Relaxed structures from a DFT study of interstitial Li at the In core of the 90° Shockley partial in InP (F-43m)

They can include metastable forms and reference structures, such as a clean host or a free molecule. Learned potentials proposed many of the starting structures, and made any amorphous part.

The defect in the dipole's cell (In288LiP288, charge +3), relaxed in r2SCAN:
577
Lattice="20.4103 -20.5032 0.021 22.9027 20.5032 -0.0398 0 0 16.707" pbc="T T T"
P 11.41 -10.672 0.018
P 18.668 -10.679 0.007
P 25.864 -10.648 0.003
In 21.081 -9.826 0.005
In 28.262 -9.804 0.006
P 21.134 -7.265 0.007
P 28.298 -7.255 0.009
In 16.33 -6.427 0.006
In 23.542 -6.398 0.005
In 30.698 -6.421 0.028
P 16.481 -3.86 0.007
P 30.78 -3.859 0.011
P 37.689 -3.928 -0.003
P 23.693 -3.837 0
In 18.935 -3.005 0.004
In 26.101 -2.955 -0.006
P 19.355 -0.46 0.01
In 21.776 0.442 -0.009
In 15.184 0.611 0.027
P 36.871 2.934 -0.012
P 22.057 2.99 -0.005
P 14.849 3.081 -0.012
In 17.343 3.885 -0.003
In 24.485 3.872 -0.01
P 17.396 6.419 0.009
P 24.591 6.424 -0.005
P 31.876 6.36 0.036
In 34.3 7.245 -0.011
In 12.651 7.271 -0.008
In 19.811 7.266 -0.001
In 27.017 7.271 -0.001
P 12.644 9.802 -0.001
P 19.82 9.814 0.005
P 27.052 9.833 -0.009
In 15.039 10.641 0.039
In 22.221 10.681 -0.01
In 29.473 10.69 0.002
P 22.167 13.237 -0.018
P 29.451 13.26 -0.023
In 17.389 14.031 -0.003
In 24.571 14.089 -0.028
In 31.863 3.781 0.11
P 15.002 13.182 0.092
In 33.184 -3.081 0.289
P 33.933 -0.612 0.899
P 36.006 -0.628 1.739
P 12.716 -3.723 1.991
P 30.049 -0.495 2.006
P 7.025 -0.437 2.022
In 4.625 0.429 2.021
In 40.845 0.446 2.032
In 25.392 0.45 1.994
In 6.715 3.902 2.038
In 23.218 17.51 2.039
P 22.845 20.058 2.033
P 17.615 -17.51 2.083
In 20.021 -16.649 2.086
P 19.903 -14.096 2.09
P 27.063 -14.059 2.074
In 15.021 -13.273 2.096
In 22.303 -13.238 2.09
P 15.029 -10.691 2.096
P 22.278 -10.683 2.091
P 29.436 -10.654 2.096
In 31.849 -9.882 2.098
In 10.204 -9.778 2.109
In 17.457 -9.837 2.099
In 24.673 -9.815 2.094
P 31.84 -7.351 2.098
P 17.514 -7.265 2.108
P 24.716 -7.262 2.09
P 10.219 -7.185 2.091
In 19.942 -6.417 2.097
In 27.114 -6.413 2.092
In 12.653 -6.324 2.054
P 20.098 -3.852 2.102
P 27.224 -3.858 2.079
P 5.195 -3.845 2.088
In 36.513 -3.139 2.101
In 15.236 -3.03 2.07
In 22.527 -2.973 2.085
In 29.621 -3.034 2.095
In 7.601 -2.944 2.086
P 15.807 -0.491 2.148
P 22.946 -0.432 2.066
In 18.264 0.426 2.119
P 4.36 2.982 2.051
P 18.458 2.978 2.089
P 25.698 2.996 2.064
P 11.376 3.094 2.051
In 35.539 3.717 2.076
In 28.158 3.828 2.072
In 20.882 3.856 2.08
P 35.5 6.315 2.065
P 20.983 6.407 2.089
P 28.233 6.394 2.081
P 13.824 6.453 2.094
In 30.669 7.236 2.129
In 9.025 7.32 2.075
In 16.233 7.268 2.11
In 23.394 7.278 2.083
P 16.234 9.805 2.121
P 23.422 9.833 2.081
P 30.696 9.819 2.092
In 18.63 10.663 2.096
In 25.835 10.687 2.077
P 18.579 13.212 2.094
P 25.796 13.246 2.064
In 20.966 14.085 2.073
In 28.21 14.101 2.065
P 20.833 16.64 2.052
In 34.222 -6.53 2.226
P 33.028 2.886 2.248
In 13.768 3.931 2.166
P 34.163 -3.995 2.411
In 10.767 0.609 2.514
In 32.353 0.418 2.648
P 39.564 -0.438 4.05
In 28.83 0.432 4.037
In 37.082 0.428 3.988
In 8.317 0.595 3.957
P 3.551 -0.447 4.149
P 26.444 -0.437 4.131
In 1.135 0.433 4.145
P 36.844 2.97 4.145
P 7.858 3.108 4.149
In 39.282 3.836 4.125
In 10.204 4.015 4.141
P 24.438 16.649 4.131
In 19.637 17.527 4.129
P 21.219 -17.521 4.171
In 23.607 -16.653 4.172
P 16.268 -14.107 4.178
P 23.494 -14.103 4.178
In 18.687 -13.252 4.177
In 25.878 -13.235 4.178
P 11.412 -10.685 4.19
P 18.671 -10.691 4.18
P 25.845 -10.689 4.18
In 13.827 -9.786 4.176
In 21.082 -9.835 4.18
In 28.234 -9.849 4.188
P 21.137 -7.275 4.179
P 28.242 -7.315 4.184
P 13.855 -7.195 4.166
In 30.656 -6.582 4.193
In 16.305 -6.386 4.191
In 23.542 -6.404 4.177
In 9.013 -6.271 4.181
P 30.638 -4.063 4.168
P 37.702 -3.901 4.203
P 16.424 -3.809 4.201
P 23.685 -3.848 4.171
P 9.038 -3.652 4.156
In 3.935 -2.993 4.168
In 11.598 -2.984 4.18
In 18.9 -2.989 4.183
In 26.091 -2.982 4.164
P 12.365 -0.493 4.168
P 19.327 -0.446 4.234
In 21.779 0.44 4.168
In 14.736 0.463 4.246
P 14.934 3.001 4.195
P 22.062 2.989 4.162
P 29.35 2.951 4.182
In 17.338 3.864 4.197
In 24.492 3.86 4.152
P 17.404 6.408 4.194
P 24.602 6.42 4.164
P 31.871 6.351 4.24
P 10.244 6.529 4.165
In 34.302 7.229 4.16
In 12.65 7.313 4.182
In 19.808 7.265 4.181
In 27.025 7.279 4.165
P 12.638 9.841 4.181
P 19.824 9.814 4.18
P 27.068 9.848 4.161
In 15.05 10.628 4.218
In 22.222 10.684 4.171
In 29.491 10.721 4.172
P 22.172 13.238 4.161
P 29.495 13.306 4.15
In 17.393 14.049 4.189
In 24.574 14.094 4.151
In 31.845 3.772 4.331
P 15.024 13.161 4.267
In 32.925 -3.119 4.49
P 32.252 -0.631 5.126
P 30.173 -0.628 5.948
P 36.122 -0.499 6.133
P 7.238 -0.371 6.114
In 40.818 0.435 6.138
P 5.224 -3.819 6.247
In 29.582 -3.12 6.241
In 7.639 -2.923 6.226
In 4.776 0.438 6.19
In 25.353 0.465 6.241
In 11.428 0.596 6.224
P 4.385 2.981 6.237
P 11.409 3.107 6.222
In 28.121 3.856 6.242
In 25.846 10.693 6.249
P 25.809 13.257 6.237
In 20.973 14.1 6.246
In 28.223 14.118 6.233
P 20.836 16.656 6.22
In 23.224 17.522 6.217
P 22.854 20.07 6.179
P 17.597 -17.517 6.256
In 20.012 -16.662 6.258
P 19.895 -14.106 6.267
P 27.074 -14.045 6.278
In 15.064 -13.231 6.267
In 22.297 -13.249 6.268
P 15.046 -10.662 6.261
P 22.271 -10.692 6.27
P 29.442 -10.652 6.279
In 31.849 -9.859 6.297
In 10.206 -9.786 6.277
In 17.471 -9.825 6.266
In 24.665 -9.825 6.268
P 17.526 -7.26 6.262
P 24.703 -7.273 6.269
P 31.842 -7.326 6.304
P 10.22 -7.193 6.27
In 12.666 -6.356 6.29
In 19.951 -6.413 6.265
In 27.102 -6.439 6.274
P 20.104 -3.854 6.258
P 27.188 -3.889 6.265
P 12.749 -3.766 6.326
In 22.53 -2.978 6.258
In 36.506 -3.045 6.274
In 15.247 -2.931 6.315
P 22.939 -0.437 6.251
In 18.137 0.438 6.331
P 18.49 2.98 6.274
P 25.676 3.007 6.25
In 35.632 3.842 6.275
In 6.727 3.92 6.262
In 13.827 3.925 6.288
In 20.901 3.854 6.259
P 20.998 6.41 6.264
P 28.222 6.415 6.26
P 35.549 6.402 6.251
P 13.831 6.455 6.26
In 9.043 7.319 6.265
In 16.238 7.273 6.288
In 23.406 7.279 6.253
In 30.655 7.26 6.304
P 16.24 9.812 6.305
P 23.433 9.838 6.255
P 30.69 9.834 6.267
In 18.637 10.662 6.27
P 18.593 13.208 6.267
In 34.235 -6.519 6.371
P 15.674 -0.384 6.435
P 33.212 2.941 6.43
P 34.189 -3.979 6.486
In 33.843 0.467 6.82
In 29.131 0.44 8.188
In 37.361 0.405 8.165
P 21.223 -17.525 8.342
In 23.609 -16.657 8.347
P 8.847 -3.826 8.347
P 23.693 -3.837 8.349
In 3.975 -2.973 8.344
In 11.282 -3.003 8.319
In 26.1 -2.953 8.345
P 10.522 -0.512 8.265
P 19.381 -0.463 8.345
P 39.749 -0.452 8.269
P 3.635 -0.421 8.316
P 26.641 -0.427 8.252
In 1.17 0.429 8.302
In 21.784 0.447 8.33
In 8.152 0.474 8.338
P 36.873 2.936 8.342
P 7.92 3.026 8.328
P 22.073 2.993 8.348
P 29.382 2.981 8.309
In 24.493 3.874 8.342
In 39.287 3.85 8.319
P 24.594 6.426 8.348
P 10.25 6.472 8.334
In 34.298 7.243 8.343
P 27.047 9.831 8.344
In 22.24 10.706 8.344
P 29.432 13.246 8.332
P 22.188 13.262 8.335
In 24.593 14.114 8.326
P 24.468 16.673 8.304
In 19.641 17.497 8.316
P 16.272 -14.094 8.361
P 23.505 -14.1 8.353
In 18.691 -13.244 8.357
In 25.877 -13.19 8.355
P 11.409 -10.674 8.372
P 18.669 -10.682 8.357
P 25.866 -10.645 8.357
In 13.837 -9.823 8.361
In 21.081 -9.828 8.358
In 28.264 -9.799 8.364
P 13.894 -7.25 8.353
P 21.135 -7.267 8.357
P 28.297 -7.251 8.364
In 8.941 -6.391 8.36
In 16.331 -6.414 8.355
In 23.542 -6.398 8.357
In 30.699 -6.42 8.381
P 16.487 -3.853 8.351
P 30.779 -3.858 8.364
P 37.694 -3.923 8.351
In 18.935 -2.998 8.354
P 15.005 3.11 8.363
In 10.27 3.941 8.353
In 17.386 3.919 8.361
P 31.874 6.359 8.39
P 17.442 6.455 8.368
In 12.649 7.288 8.351
In 19.839 7.298 8.354
In 27.017 7.27 8.352
P 12.645 9.817 8.351
P 19.842 9.843 8.36
In 15.043 10.648 8.393
In 29.465 10.679 8.356
P 15.005 13.189 8.446
In 17.393 14.036 8.35
In 31.86 3.78 8.464
In 33.183 -3.081 8.642
In 14.536 0.601 8.562
P 33.93 -0.612 9.252
In 12.064 0.601 9.95
P 36.003 -0.627 10.089
P 12.764 -3.741 10.333
In 25.408 0.453 10.34
P 17.625 -17.509 10.434
In 20.033 -16.652 10.434
P 19.907 -14.098 10.441
P 27.072 -14.048 10.431
In 22.307 -13.241 10.44
P 22.279 -10.684 10.443
P 29.441 -10.662 10.447
In 17.457 -9.84 10.448
In 24.673 -9.814 10.447
P 24.715 -7.26 10.444
P 10.226 -7.184 10.448
In 19.944 -6.418 10.447
In 27.112 -6.408 10.446
In 12.67 -6.331 10.408
P 20.104 -3.856 10.448
P 27.222 -3.853 10.433
P 5.223 -3.818 10.448
In 22.53 -2.971 10.435
In 29.62 -3.033 10.449
In 15.286 -2.948 10.416
P 15.914 -0.451 10.447
P 30.045 -0.493 10.359
P 22.97 -0.432 10.399
In 18.291 0.434 10.443
In 40.874 0.448 10.368
P 4.378 2.977 10.417
P 18.51 2.986 10.442
P 25.704 3 10.42
P 11.434 3.052 10.415
In 35.537 3.718 10.428
In 28.162 3.83 10.427
In 6.721 3.916 10.394
In 20.909 3.865 10.439
In 13.79 3.979 10.409
P 35.499 6.315 10.419
P 21.004 6.418 10.442
P 28.235 6.396 10.434
In 9.045 7.309 10.41
In 23.408 7.289 10.439
P 23.433 9.846 10.435
P 30.698 9.82 10.445
In 18.64 10.678 10.448
In 25.845 10.701 10.432
P 18.588 13.226 10.447
P 25.809 13.262 10.42
In 20.976 14.096 10.426
In 28.223 14.122 10.424
P 20.846 16.651 10.404
In 23.232 17.518 10.391
P 22.887 20.068 10.352
In 15.02 -13.275 10.452
P 15.029 -10.694 10.457
In 31.85 -9.877 10.452
In 10.207 -9.776 10.465
P 17.518 -7.271 10.451
P 31.84 -7.346 10.453
In 36.513 -3.137 10.453
In 7.642 -2.932 10.47
P 7.229 -0.384 10.538
In 4.768 0.434 10.45
P 13.842 6.499 10.45
In 30.67 7.237 10.483
In 16.251 7.289 10.452
P 16.246 9.825 10.475
In 34.223 -6.527 10.58
P 33.026 2.886 10.601
P 34.163 -3.993 10.764
In 32.349 0.418 11.003
P 12.355 -0.426 12.309
In 37.084 0.428 12.331
P 39.566 -0.437 12.377
In 28.83 0.434 12.394
P 21.218 -17.521 12.527
In 23.607 -16.654 12.528
P 16.269 -14.107 12.531
P 23.494 -14.103 12.531
In 18.687 -13.251 12.526
In 25.878 -13.234 12.531
P 11.412 -10.682 12.546
P 18.671 -10.69 12.532
P 25.844 -10.688 12.535
In 13.825 -9.78 12.536
In 21.082 -9.834 12.531
In 28.235 -9.85 12.533
P 21.136 -7.274 12.533
P 28.242 -7.315 12.535
P 13.855 -7.187 12.532
In 30.655 -6.582 12.548
In 16.311 -6.399 12.532
In 23.54 -6.402 12.531
In 9.022 -6.255 12.535
P 30.637 -4.062 12.522
P 16.441 -3.83 12.534
P 23.684 -3.845 12.525
P 9.063 -3.639 12.531
In 3.936 -2.994 12.525
In 18.912 -2.995 12.532
In 26.09 -2.978 12.52
In 11.631 -2.905 12.473
P 19.419 -0.463 12.532
P 3.551 -0.448 12.5
P 26.442 -0.433 12.488
In 1.136 0.434 12.485
In 14.747 0.427 12.506
In 21.842 0.443 12.513
P 14.933 2.985 12.472
P 22.078 2.994 12.527
P 29.351 2.952 12.538
P 36.844 2.97 12.496
P 7.86 3.107 12.501
In 39.282 3.836 12.474
In 17.327 3.857 12.511
In 24.504 3.866 12.512
In 10.224 3.977 12.469
P 17.409 6.404 12.537
P 24.608 6.425 12.521
P 10.249 6.502 12.501
In 34.302 7.231 12.514
In 12.643 7.321 12.527
In 19.81 7.265 12.526
In 27.031 7.284 12.519
P 12.636 9.847 12.538
P 19.826 9.814 12.532
P 27.073 9.852 12.516
In 22.224 10.685 12.523
In 29.496 10.727 12.524
P 22.173 13.239 12.515
P 29.503 13.312 12.505
In 17.393 14.051 12.541
In 24.574 14.094 12.506
P 24.438 16.65 12.486
In 19.637 17.528 12.478
P 37.702 -3.9 12.554
P 31.871 6.353 12.595
In 15.049 10.631 12.569
P 15.024 13.163 12.621
In 8.292 0.591 12.684
In 31.846 3.773 12.686
In 32.924 -3.119 12.844
P 32.251 -0.631 13.481
In 10.778 0.629 14.004
P 30.173 -0.627 14.304
P 36.126 -0.499 14.481
In 40.792 0.432 14.475
In 13.778 3.924 14.497
P 22.815 20.062 14.499
P 17.587 -17.519 14.607
In 20 -16.658 14.608
P 19.89 -14.102 14.619
P 27.067 -14.056 14.632
In 15.064 -13.228 14.621
In 22.293 -13.244 14.618
P 15.046 -10.658 14.618
P 22.269 -10.688 14.623
P 29.439 -10.654 14.625
In 10.209 -9.776 14.632
In 17.473 -9.826 14.62
In 24.664 -9.823 14.62
P 17.525 -7.262 14.615
P 24.702 -7.272 14.623
P 10.224 -7.181 14.624
In 19.951 -6.415 14.621
In 27.102 -6.44 14.627
In 12.654 -6.305 14.64
P 5.199 -3.851 14.605
P 20.106 -3.854 14.617
P 27.187 -3.889 14.619
In 29.581 -3.12 14.596
In 7.608 -2.95 14.589
In 15.24 -3.025 14.649
In 22.533 -2.976 14.616
In 36.506 -3.045 14.626
P 15.817 -0.489 14.616
P 7.013 -0.449 14.622
P 22.947 -0.436 14.624
In 4.624 0.43 14.628
In 18.276 0.428 14.601
In 25.36 0.466 14.606
P 4.367 2.984 14.602
P 18.463 2.979 14.615
P 25.681 3.009 14.612
P 11.384 3.094 14.588
In 35.634 3.842 14.627
In 6.721 3.905 14.611
In 20.89 3.854 14.611
In 28.125 3.859 14.599
P 13.828 6.447 14.606
P 20.988 6.406 14.616
P 28.225 6.418 14.616
P 35.55 6.403 14.604
In 9.033 7.316 14.584
In 16.233 7.268 14.618
In 23.4 7.273 14.608
P 23.426 9.829 14.61
P 30.694 9.84 14.62
In 18.633 10.655 14.62
In 25.839 10.681 14.604
P 18.586 13.2 14.62
P 25.798 13.241 14.592
In 20.966 14.092 14.599
In 28.212 14.095 14.588
P 20.825 16.648 14.572
In 23.21 17.515 14.568
In 31.847 -9.862 14.653
P 31.841 -7.328 14.66
In 34.234 -6.52 14.725
P 12.717 -3.701 14.672
In 30.658 7.265 14.659
P 16.235 9.805 14.657
P 34.188 -3.98 14.84
P 33.214 2.941 14.783
In 33.847 0.467 15.172
In 29.131 0.44 16.546
In 37.359 0.403 16.518
P 39.747 -0.454 16.623
P 26.64 -0.429 16.618
P 21.198 -17.519 16.696
In 23.586 -16.645 16.699
P 16.272 -14.094 16.713
P 23.495 -14.091 16.706
In 18.69 -13.241 16.712
In 25.872 -13.192 16.706
In 13.833 -9.807 16.712
P 13.882 -7.227 16.7
In 8.961 -6.349 16.71
P 8.884 -3.772 16.696
In 3.939 -3.001 16.695
In 11.29 -2.823 16.686
P 3.445 -0.471 16.675
P 10.816 -0.263 16.657
In 1.04 0.428 16.658
In 8.238 0.398 16.664
Li 12.202 1.858 16.651
P 7.891 2.971 16.679
P 29.385 2.981 16.665
In 39.282 3.85 16.672
In 10.162 4.02 16.668
P 10.231 6.522 16.687
P 24.435 16.644 16.657
In 19.635 17.494 16.67
